Q: What does transition-state theory on PBEsol give for a titanium adatom on tungsten (211) (remark: the same calculation in r2SCAN+rVV10 missed its lab check on barriers)?
A: The rate per path of hopping in the second easiest direction (25 °C) is 4.4e-31 s⁻¹, the rate per path of hopping in the second easiest direction (100 °C) is 2.1e-22 s⁻¹, the rate per path of hopping in the second easiest direction (250 °C) is 1.7e-12 s⁻¹ and the rate per path of hopping in the second easiest direction (400 °C) is 5.2e-07 s⁻¹.

Task: estimate the r2SCAN ΔSCF on r2SCAN+rVV10 geometries result for an O atom (bonded to H and O) of intact adsorbed H2O2 on bare InP(110) (coverage 0.68 per nm²) (remark: not checked against measurements; at best metastable, as a reacted form is lower).
Answer: initial-state part of the O 1s shift (relative to O bonded to H and O in gaseous H2O2) 0.47 eV

Task: estimate the binary-encounter-Bethe (BEB) theory on G0W0 levels//ωB97X-D3(BJ) result for gaseous AlCl2(NCO) (name: dichloro(isocyanato)aluminium) (remark: this method missed its lab check).
Answer: peak total electron-impact ionization cross section 13.3 Å²

Q: What does PBE0-D3(BJ)/SMD//B3LYP-D4 give for the aqueous cleavage of the Si-Si bond of Si(SiH3)F2-SiH3 (a cluster model of silicon) by OH⁻ (1 further explicit water, etchant at 1 mol/L, associative path) (remark: this method missed its lab check; with so few waters the separated reactants lie too high, so the etchant seems too reactive)?
A: The Gibbs energy of the reactant complex relative to the separated reactants (25 °C) is 29.4 kJ/mol, the Gibbs energy of the intermediate relative to the separated reactants (adduct, 25 °C) is -78.3 kJ/mol, the Gibbs energy of the second transition state relative to the separated reactants (Si-Si breaks and H transfer, 25 °C) is -38.9 kJ/mol and the Gibbs energy of the product complex relative to the separated reactants (25 °C) is -168.3 kJ/mol.

Task: estimate the LAK on r2SCAN geometries result for an In atom (with a share of the trapped electrons; neighbours O at 2.14, 2.19 and 2.23 Å; nearest metal Ga at 2.99 Å; 1.63 Å from the defect) at an O vacancy (charge 0; the missing O was bonded to 1 In and 2 Ga; nearest metals In at 1.6 Å, Ga at 1.8 Å, Ga at 2.1 Å, In at 2.9 Å and In at 3.6 Å) in amorphous In-Ga-Zn oxide (In:Ga:Zn = 2:3:1) (remark: such values missed their lab check, which had only other elements; a learned potential made the glass; the sign means little, as η is near 1).
Answer: quadrupole coupling C_Q of ¹¹⁵In -197 MHz and field-gradient asymmetry η 0.91

Q: What does HSE06 give for a Si dangling bond (backed by two C and one O) with added H near the interface of SiO2 on 3C-SiC(001) (0.8 Å into the 3C-SiC from interface 1) (remark: one site in one model)?
A: The net spin moment (charge state 0) is 0.00 μB.

Task: estimate the transition-state theory on r2SCAN+rVV10 result for the reaction P=O + H2 → P(H)-OH of one molecule with one P=O bond in Si₃₂P₄O₇₄ model of phosphosilicate glass with one phosphorus atom per eight silicon atoms (at one 1.45 Å bond picked as typical, with the attacked P bonded to O at 1.45, O at 1.55, O at 1.58 and O at 1.58 Å, and the double bond's O to 1 P) (remark: not checked against measurements; the glass is a bond-switching model; may be several orders of magnitude too high; no tunnelling or back reaction).
Answer: log10 of the rate constant in s⁻¹ (once the molecule is beside the bond, 25 °C) -28.3 and log10 of the rate per bond in s⁻¹ (in equilibrium with the gas at 1 bar, 25 °C) -31.2

Q: What does HSE06 give for Zn_Al defect near the interface between amorphous Al₂O₃ and the amorphous InGaZnO₄ beneath it (0.4 Å into the amorphous Al2O3 from interface 2, at a site bonded to 4 O) (remark: one site in one model)?
A: The net spin moment (charge state -1) is 0.00 μB, the length of the Zn atom's shortest bond, to O (charge state -1) is 1.870 Å and the intrinsic atomic orbital (IAO) charge of the Zn atom (charge state -1) is 1.53 e.

Q: What does RPBE//r2SCAN+rVV10 give for the reaction O-H* + Al2Me6 → O-Al2Me5* + CH4 (first ligand exchange) on hydroxylated Al₂O₃(0001) of the α phase, with 15.3 bridging OH groups per nm² (1.37 nm² cell) (remark: r2SCAN+rVV10 missed its lab check on barriers; a lower path may exist)?
A: The activation barrier (from the adsorbed state) is 1.01 eV, the transition-state energy (relative to the separated reactants) is 1.20 eV, the reverse barrier (largest rise from a minimum to a saddle) is 2.24 eV and the overall barrier (largest rise from any state to a later one, desorption included) is 1.20 eV.

Q: What does HSE06 give for a N-on-O substitution next to a Si-on-Hf antisite in hafnon (hafnium silicate) (charge -2, spin 1/2, about C1 symmetry, nucleus: O with 2 Si at 1.65 to 1.79 Å and 1 Hf at 2.22 Å, 1.79 Å from the atom with the most spin)?
A: The isotropic ¹⁷O hyperfine coupling a is -19.6 MHz, the axial ¹⁷O hyperfine coupling b (A∥ = a + 2b) is -6.41 MHz, the quadrupole coupling eQVzz/h of ¹⁷O is 4.00 MHz, the field-gradient asymmetry η is 0.60, the net spin on the atom (in its Voronoi cell) is 0.036 electrons and the net s spin on the atom (in its PAW sphere) is 0.002 electrons.

Q: What does LDA on r2SCAN+rVV10 geometries give for a freestanding (001)-oriented HfO₂ thin film 6 cation layers thick, cut from the ferroelectric orthorhombic Pca2_1 phase (polar axis c, with 1 × (O replaced by 2 F) on each face per 26 Å² cell, faces named by its polarization as cut) (remark: not checked against measurements; the film left that phase as it relaxed, and what it became depends on the search)?
A: The excess energy per surface area (mean of both faces, relative to the crystal and free HF and H2O at 0 K) is -0.032 J/m², the energy relative to the bulk monoclinic (P21/c) phase and free HF and H2O at 0 K is 39.9 meV per cation and the vacuum level at the polarization's positive face minus that at its negative face is 0.00 eV.

Q: What does HSE06-D3(BJ)//r2SCAN+rVV10 give for the reaction Zn(OH)* + Cl* → Zn vacancy + ZnCl(OH)(g) at a top Zn atom (originally bonded to 4 Cl) on (100) surface of δ-ZnCl₂ (1.82 nm² cell) (remark: not checked against measurements)?
A: The desorption energy of the etch product is 3.15 eV.

Q: What does r²SCAN give for an O atom (bonded to 4 In; 2.80 Å from the defect) at an O vacancy holding two H (charge +2; as one H on metal and a hydroxyl; the missing O was bonded to 4 In; nearest metals In at 2.2 Å, In at 2.2 Å, In at 2.2 Å, In at 2.7 Å and In at 3.8 Å) in In-Ga-O in the amorphous phase (In:Ga at. ratio 3:1) (remark: not checked against measurements; a learned potential made the glass; without the cell's charged background, about 0.2 eV higher per unit of positive charge; with the core hole its sign may differ)?
A: The initial-state O 1s binding-energy shift (relative to its element's mean in the defect-free film) is 0.44 eV and the initial-state O 1s binding-energy shift (relative to the same atom without the defect) is 0.53 eV.

Q: What does RPBE on r2SCAN geometries give for Si_Zr at the (111) CTB with a cation twin plane in zirconium nitride (space group #225) (remark: not checked against measurements; the reference site may not be converged; a lower structure may be missing)?
A: The segregation energy (on the site nearest the fault plane, negative if bound) is 0.393 eV and the segregation energy (on the lowest site near the fault, negative if bound) is -0.150 eV.

Task: estimate the r2SCAN+rVV10 result for the ligand transfer Cl* + Zn(CH3)2 → CH3* + ZnCl(CH3), which hands CH3 to a top Ni atom (originally bonded to 5 Cl) on NiCl₂ surface with (101̄4) orientation (1.44 nm² cell) (remark: its electronic state is in doubt; the product has a lower form).
Answer: zero-point correction to the reaction energy (from the separated reactants to the separated products) 0.00 eV

Q: What does HSE06+D3(BJ) give for an O vacancy near the interface of amorphous HfO₂ on monolayer WS₂ (6.1 Å into the amorphous HfO2 from interface 2, at a site bonded to 3 Hf) (remark: one site in one model; a nearby site is lower; a lower state of another sort isn't counted; not converged with the cell's size; a lower structure may be missing; this method missed its lab check)?
A: The effective correlation energy U (charge +1) is -0.58 eV.

Task: estimate the r2SCAN+rVV10 on rev-vdW-DF2 geometries result for an ordered monolayer of the thiol C4H10S (R-SH → RS* + H*, R = butyl, H* on a surface anion) on adsorbate-free AlN(101̄0) (remark: not checked against measurements; a small difference, which magnifies errors).
Answer: reaction energy per added molecule (on going from 2.59 to 3.24 per nm², negative if favourable) -3.6 eV and reaction energy per added molecule (on going from 3.24 to 4.32 per nm², negative if favourable) -3.1 eV

Q: What does PBEsol on HSE06 geometries give for a F-on-O substitution next to a W-on-Hf substitution in HZO (space group #7) (polar orthorhombic phase, Hf and Zr in alternate (001) planes, charge -1, spin 1, on the O site with 2 Hf and 1 Zr at a mean 2.11 Å, about C1 symmetry, nucleus: O with 2 Zr at 2.13 to 2.25 Å, 1 W at 2.15 Å and 1 Hf at 2.21 Å, 2.15 Å from the atom with the most spin)?
A: The isotropic ¹⁷O hyperfine coupling a is -2.10 MHz, the axial ¹⁷O hyperfine coupling b (A∥ = a + 2b) is 2.53 MHz, the quadrupole coupling eQVzz/h of ¹⁷O is 1.32 MHz and the net spin on the atom (in its Voronoi cell) is 0.091 electrons.

Task: estimate the HSE06 result for Ga_Hf defect near the interface between amorphous HfO₂ and the amorphous InGaZn₄O₇ beneath it (1.2 Å into the amorphous HfO2 from interface 2, at a site bonded to 6 O) (remark: one site in one model).
Answer: net spin moment (charge state 0) 1 μB, length of the Ga atom's shortest bond, to O (charge state 0) 1.850 Å, intrinsic atomic orbital (IAO) charge of the Ga atom (charge state 0) 0.99 e and largest Hirshfeld spin of one atom, on O (charge state 0) 0.73 μB

Task: estimate the HSE06 ΔSCF on r2SCAN+rVV10 geometries result for a C atom (in C5H9N2, which has no bond to the surface; bonded to 3 H and N; one of 2 alike) of reacted 1,3-dimethylimidazol-2-ylidene (turned into C5H9N2 (with H from the slab, with no bond to the surface)) on hydroxylated anatase TiO₂(001) at a terminal OH coverage of 4.7 nm⁻² (coverage 0.78 per nm²) (remark: the real surface's full reconstruction is left out; other products may be lower).
Answer: core-level C 1s binding energy (from the vacuum level of the adsorbate-free surface, calibrated to one measured line) 292.53 eV

Q: What does CCSD(T)//ωB97X-D3(BJ) give for gaseous NbF5(OH2) (name: aquapentafluoroniobium) (remark: not checked against measurements)?
A: The vertical ionization energy is 14.32 eV, the adiabatic ionization energy (the cation is rearranged) is 11.80 eV, the vertical electron affinity is 0.68 eV, the adiabatic electron affinity is 1.60 eV and the anion vertical detachment energy is 2.59 eV.

Task: estimate the rev-vdW-DF2 result for the band of the skeletal bend at C bonded to O and W (mixed with the skeletal bend at W bonded to five C and four Mo; skeletal bend at C bonded to three Mo, O and W; 3 modes per cell) at the reacting site after the step W(CO)6 → W(CO)5* + CO* on clean (110) surface of molybdenum (1.1 nm² cell) (remark: such values missed their lab check in r2SCAN+rVV10; the product may have lower forms).
Answer: harmonic wavenumber (intensity-weighted mean) 489 cm-1

Q: What does rev-vdW-DF2 give for a 4-atom Rh cluster on α-cristobalite SiO2(101) with 4.9 NH2 per nm² (lowest form found, unreacted with the surface) (remark: the same calculation in r2SCAN+rVV10 missed its lab check; may include a change of the surface itself; rests on an intact structure that is metastable against reacting with the surface; the surface is metastable, as it has a lower form)?
A: The binding energy per atom against isolated adatoms (positive if bound) is 0.90 eV, the energy to detach one atom as an isolated adatom is 1.74 eV, the energy per atom relative to the bulk metal is 2.74 eV, the binding energy per atom against free atoms (positive if bound) is 3.38 eV and the energy to split into adsorbed clusters of 2 and 2 atoms is 0.75 eV.

Q: What does LDA on r2SCAN+rVV10 geometries give for a freestanding ZrO₂ membrane with (001) faces and 6 cation layers, derived from the monoclinic P21/c polymorph (2×1 cell, bare, doped with 1 Sn for Zr per 54 Å² cell, dopants in the middle layers) (remark: not checked against measurements)?
A: The solution energy (taking up rutile SnO2 and giving off monoclinic ZrO2) is 0.341 eV per Sn and the magnitude of the change on doping in the vacuum-level step is 0.19 eV.